{"compound": "YFeBC", "space_group": "P4mm, no. 99", "method": "MACE-MPA-0 (machine-learned potential)", "lowest optical phonon at the zone centre (negative if imaginary) [cm⁻¹]": 45.74}